Calculations on a Mg_Sn center in rutile tin dioxide in P42/mnm (charge -1, spin 1/2, about Cs symmetry, nucleus: O with 2 Sn at 2.01 to 2.02 Å and 1 Mg at 2.08 Å, 2.92 Å from the atom with the most spin, mean of 2 alike) with DFT-HSE06 yield a ¹⁷O A-tensor eigenvalue of smallest magnitude of -0.04 MHz, a principal component of A(¹⁷O) with the second-largest magnitude of -0.09 MHz, a largest-magnitude principal value of the ¹⁷O hyperfine tensor of -12.0 MHz and a core-polarisation term of the isotropic ¹⁷O HFCC of 3.14 MHz.
With DFT-HSE06, we obtain for a C_i center in alpha-quartz silica (charge -1, spin 1/2, about C1 symmetry, nucleus: O with 2 Si at 1.61 to 1.63 Å, 2.87 Å from the atom with the most spin, the lower in isotropic coupling's size of 2 such) a ¹⁷O A-tensor eigenvalue of smallest magnitude of -2.01 MHz, a principal component of A(¹⁷O) with the second-largest magnitude of -2.26 MHz, a largest-magnitude principal value of the ¹⁷O hyperfine tensor of -6.73 MHz and a core-polarisation term of the isotropic ¹⁷O HFCC of 1.01 MHz.
Calculations on N_O–H_i in monoclinic zirconium dioxide in P21/c (charge +1, spin 1/2, on the O site with 3 Zr at a mean 2.09 Å, about C1 symmetry, nucleus: O with 3 Zr at 2.06 to 2.16 Å, 2.64 Å from the atom with the most spin) with DFT-HSE06 (remark: this charge is never the stable one) yield a ¹⁷O A-tensor eigenvalue of smallest magnitude of -6.94 MHz, a principal component of A(¹⁷O) with the second-largest magnitude of -7.29 MHz, a largest-magnitude principal value of the ¹⁷O hyperfine tensor of -48.9 MHz and a core-polarisation term of the isotropic ¹⁷O HFCC of 11.7 MHz.
With DFT-HSE06, we obtain for Sn on In's site next to a vacancy of In in bixbyite In2O3 in Ia-3 (charge -1, spin 1/2, on the In site with 6 O at a mean 2.18 Å and the In site with 6 O at a mean 2.19 Å, about C1 symmetry, nucleus: O with 4 In at 2.17 to 2.26 Å, 2.73 Å from the atom with the most spin) (remark: this charge is never the stable one) a ¹⁷O A-tensor eigenvalue of smallest magnitude of 3.75 MHz, a principal component of A(¹⁷O) with the second-largest magnitude of 3.97 MHz, a largest-magnitude principal value of the ¹⁷O hyperfine tensor of -22.2 MHz and a core-polarisation term of the isotropic ¹⁷O HFCC of 7.22 MHz.
Calculations on a vacancy of O next to a vacancy of O in monoclinic HfO2 in P21/c (charge +1, spin 1/2, on the O site with 4 Hf at a mean 2.20 Å and the O site with 3 Hf at a mean 2.08 Å, about C1 symmetry, nucleus: O with 4 Hf at 2.16 to 2.27 Å, 6.05 Å from the atom with the most spin) with DFT-HSE06 yield a ¹⁷O A-tensor eigenvalue of smallest magnitude of -7.52 MHz, a principal component of A(¹⁷O) with the second-largest magnitude of -7.66 MHz, a largest-magnitude principal value of the ¹⁷O hyperfine tensor of -11.2 MHz and a core-polarisation term of the isotropic ¹⁷O HFCC of 0.74 MHz.
With DFT-HSE06, we obtain for N on O's site in α-Al2O3 in R-3c (charge +2, spin 1/2, about C1 symmetry, nucleus: O with 4 Al at 1.88 to 2.08 Å, 2.52 Å from the atom with the most spin) a ¹⁷O A-tensor eigenvalue of smallest magnitude of 0.78 MHz, a principal component of A(¹⁷O) with the second-largest magnitude of 0.95 MHz, a largest-magnitude principal value of the ¹⁷O hyperfine tensor of -23.1 MHz and a core-polarisation term of the isotropic ¹⁷O HFCC of 6.30 MHz.
With DFT-HSE06, we obtain for Ag on Zn's site in wurtzite ZnO in P63mc (charge +1, spin 1, about Cs symmetry, nucleus: O with 4 Zn at 1.95 to 1.98 Å, 5.1 Å from the atom with the most spin, mean of 2 alike) a ¹⁷O A-tensor eigenvalue of smallest magnitude of 0.64 MHz, a principal component of A(¹⁷O) with the second-largest magnitude of 0.68 MHz, a largest-magnitude principal value of the ¹⁷O hyperfine tensor of -4.56 MHz and a core-polarisation term of the isotropic ¹⁷O HFCC of 1.45 MHz.
Calculations on a Fe_Ga center in IGZO in P2/m (Ga and Zn ordered in rows, charge +1, spin 2, about Cs symmetry, nucleus: O with 1 Fe at 1.83 Å and 2 Zn at 2.00 Å, 1.83 Å from the atom with the most spin) with DFT-HSE06 yield a ¹⁷O A-tensor eigenvalue of smallest magnitude of -10.6 MHz, a principal component of A(¹⁷O) with the second-largest magnitude of -13.7 MHz, a largest-magnitude principal value of the ¹⁷O hyperfine tensor of -14.1 MHz and a core-polarisation term of the isotropic ¹⁷O HFCC of 5.32 MHz.
Calculations on a V_Ti center in rutile titanium dioxide (charge -1, spin 1/2, about C1 symmetry, nucleus: O with 1 O at 1.30 Å and 2 Ti at 2.14 to 2.37 Å, 1.3 Å from the atom with the most spin) with DFT-HSE06 (remark: this charge is never the stable one; the state is in doubt) yield a ¹⁷O A-tensor eigenvalue of smallest magnitude of 27.7 MHz, a principal component of A(¹⁷O) with the second-largest magnitude of 33.4 MHz, a largest-magnitude principal value of the ¹⁷O hyperfine tensor of -176 MHz and a core-polarisation term of the isotropic ¹⁷O HFCC of 57.0 MHz.
Calculations on N_O–V_O in β-gallium(III) oxide (charge 0, spin 1/2, on the O site with 3 Ga at a mean 1.91 Å and the O site with 4 Ga at a mean 2.01 Å, about Cs symmetry, nucleus: O with 4 Ga at 1.88 to 2.07 Å, 1.88 Å from the atom with the most spin) with DFT-HSE06 (remark: this charge is never the stable one) yield a ¹⁷O A-tensor eigenvalue of smallest magnitude of -31.7 MHz, a principal component of A(¹⁷O) with the second-largest magnitude of -32.1 MHz, a largest-magnitude principal value of the ¹⁷O hyperfine tensor of -53.1 MHz and a core-polarisation term of the isotropic ¹⁷O HFCC of 5.14 MHz.
With DFT-HSE06, we obtain for O_i–O_i in beta-silicon nitride in P63/m (charge -1, spin 1/2, about C1 symmetry, nucleus: O with 2 Si at 1.59 to 1.79 Å, part of the defect, 2.64 Å from the atom with the most spin) a ¹⁷O A-tensor eigenvalue of smallest magnitude of 0.42 MHz, a principal component of A(¹⁷O) with the second-largest magnitude of 0.66 MHz, a largest-magnitude principal value of the ¹⁷O hyperfine tensor of 1.17 MHz and a core-polarisation term of the isotropic ¹⁷O HFCC of -0.59 MHz.
Calculations on a vacancy of Si in HfSiO4 in I41/amd (charge -2, spin 1, about C2 symmetry, nucleus: O with 2 Hf at 2.05 to 2.13 Å and 1 O at 2.22 Å, with the most spin, mean of 2 alike) with DFT-HSE06 (remark: this charge is never the stable one) yield a ¹⁷O A-tensor eigenvalue of smallest magnitude of 31.7 MHz, a principal component of A(¹⁷O) with the second-largest magnitude of 33.2 MHz, a largest-magnitude principal value of the ¹⁷O hyperfine tensor of -163 MHz and a core-polarisation term of the isotropic ¹⁷O HFCC of 55.7 MHz.
With DFT-HSE06, we obtain for V_N–V_Si in sinoite (disilicon dinitride oxide) (charge 0, spin 1/2, about C1 symmetry, nucleus: O with 2 Si at 1.66 Å, 3.0 Å from the atom with the most spin) a ¹⁷O A-tensor eigenvalue of smallest magnitude of -5.61 MHz, a principal component of A(¹⁷O) with the second-largest magnitude of -5.62 MHz, a largest-magnitude principal value of the ¹⁷O hyperfine tensor of -10.9 MHz and a core-polarisation term of the isotropic ¹⁷O HFCC of 1.10 MHz.
With DFT-HSE06, we obtain for a V_O center in cubic yttria (charge +1, spin 1/2, about C1 symmetry, nucleus: O with 4 Y at 2.21 to 2.37 Å, 2.21 Å from the atom with the most spin) a ¹⁷O A-tensor eigenvalue of smallest magnitude of -8.05 MHz, a principal component of A(¹⁷O) with the second-largest magnitude of -8.49 MHz, a largest-magnitude principal value of the ¹⁷O hyperfine tensor of -17.4 MHz and a core-polarisation term of the isotropic ¹⁷O HFCC of 2.19 MHz.
Calculations on a V_Mg center in magnesium oxide (charge -1, spin 1/2, about C4v symmetry, nucleus: O with 5 Mg at 2.14 to 2.22 Å, with the most spin) with DFT-HSE06 (remark: HSE06, which gave the structure, may spread the hole too far) yield a ¹⁷O A-tensor eigenvalue of smallest magnitude of 66.5 MHz, a principal component of A(¹⁷O) with the second-largest magnitude of 66.5 MHz, a largest-magnitude principal value of the ¹⁷O hyperfine tensor of -275 MHz and a core-polarisation term of the isotropic ¹⁷O HFCC of 95.7 MHz.